First-principles data

Calculations on SrAg<sub>4</sub>Au(0001) surface [P-6m2, #187] with r²SCAN yield an E<sub>surf</sub> of 0.86 J/m2.

With r²SCAN, we obtain for In<sub>3</sub>Se<sub>2</sub>S<sub>2</sub>(40-1) surface [C2/m, #12] an E<sub>surf</sub> of 0.21 J/m2.

With r²SCAN, we obtain for Ba<sub>3</sub>Gd<sub>4</sub>O<sub>9</sub>(10-17) surface [R32, #155] an E<sub>surf</sub> of 0.95 J/m2.

Calculations on RuB(103) surface [I4<sub>1</sub>md, #109] with r²SCAN yield an E<sub>surf</sub> of 2.66 J/m2.

With r²SCAN, we obtain for Ba<sub>4</sub>AgHgGeSb(11-20) surface [R3m, #160] an E<sub>surf</sub> of 0.49 J/m2.

Calculations on KBe<sub>4</sub>AlAsP<sub>3</sub>(105) surface [Imm2, #44] with r²SCAN+rVV10 (remark: may be polar) yield an E<sub>surf</sub> of 0.75 J/m2.

Calculations on the (100) surface of K2Hf3O6(O2) [P21/m] with r²SCAN (remark: may be polar) yield an E<sub>surf</sub> of 1.06 J/m2.

Calculations on the (100) surface of CsAgGe2Cl6 [Pa-3] with r²SCAN yield an E<sub>surf</sub> of 0.07 J/m2.